Simulation summary

## wurtzite ZnO (P63mc), Li on Zn's site next to a vacancy of O, charge 0, spin 1/2, about Cs symmetry, nucleus: Zn with 3 O at 1.94 to 1.95 Å, with the most spin, mean of 2 alike
DD-PBE0 on HSE06 geometries results
remark: this charge is never the stable one
quadrupole coupling constant of ⁶⁷Zn: 36.9 MHz
spin density integrated over the atom's Voronoi cell: 0.198 electrons

## rutile SnO$_2$ (P4$_2$/mnm), $\mathrm{Sb_{Sn}}$-$\mathrm{Zn_{Sn}}$ complex, charge +1, spin 1, about C1 symmetry, nucleus: Zn with 5 O at 1.95 to 2.22 Å, part of the defect, 2.29 Å from the atom with the most spin
r2SCAN on HSE06 geometries results
quadrupole coupling constant of ⁶⁷Zn: 14.5 MHz
spin density integrated over the atom's Voronoi cell: 0.011 electrons